Calculated properties

film of PbFCl-type BaHCl(001) on pyrite-type PtAs₂(100) by r2SCAN+rVV10 -> work of separation 0.456 J/m², shortest distance across 3.10 Å, interface dipole -0.318 eV
Pm-3m NdCd(110) on P2/c InTaO4(110) by r2SCAN+rVV10 (remark: this method failed a lab check: work of separation) -> work of separation 2.80 J/m²